Calculated properties

With r2SCAN + Landauer transport, we obtain for Mn at the Σ7 (0001) twist grain boundary in hcp Ru (substituting for Ru, 2.26 solute atoms per nm²) (remark: this method missed its lab check on pure metals' clean boundaries; the functionals differ widely on the added resistance; what a magnetic solute adds depends strongly on the functional; may not be converged) a specific resistance for spin-up electrons of 1.40 fΩ m² and a spin-resolved specific resistance (spin down) of 1.51 fΩ m².